[GGA-PBEsol] monoclinic manganese(II) metavanadate: net magnetic moment μ = 0.56 μ_B/atom
[r2SCAN meta-GGA] HfSe₈Zr₃ in No. 1: hole effective mass (harmonic mean over directions) = 0.366 m_0